Calculated properties

| compound | space group | method | result |
|---|---|---|---|
| Bi2RhCa | P4/nmm | r2SCAN+rVV10 | electronic density of states at the Fermi level N(EF) 0.51 per eV per atom |
| Na3PoF | Pm-3m | DFT-r2SCAN | m*_DOS (electrons) 0.21 m0; effective conduction band density of states (300 K) 2.3e+18 per cm³; E_CB2 − E_CB1 2.31 eV; hole effective mass 0.72 m0; hole DOS mass mdh 2.9 m0; effective density of states for holes at T = 300 K 1.3e+20 per cm³ |
| Sr3Sn2VO9 | C2/m | r2SCAN+U | number of 2p electrons per oxygen atom in filled states 5.2; band center ε_2p − E_VBM of occupied O states -3.20 eV |
| Tl2U3O8(IO3)4 | P-1 | r2SCAN + spin-orbit coupling | r2SCAN-calculated gap including spin-orbit effects 1.77 eV |